First-principles data

DD-RSH-CAM run on wurtzite BeO (P63mc), interstitial Au (remark: a lower state may be missing; the carriers may be the host's own; a further charge may be stable; the guest may have taken a host atom's site; this method missed its lab check) finished: q_min (lowest stable charge state) = -1 e
HISS run on monoclinic zirconium oxide, zirconium self-interstitial, net magnetization 0 μB (q = 0), 1 μB (q = -1), metastable geometry for q = 0 (remark: a lower electronic state was found; one vibration describes it poorly; such values missed their lab check) finished: S (q = 0, from the q = -1 geometry) = 31, effective vibrational energy ħΩ of the charge 0 state along the 0/-1 configuration coordinate = 17 meV, effective vibrational energy ħΩ of the charge -1 state along the 0/-1 configuration coordinate = 23 meV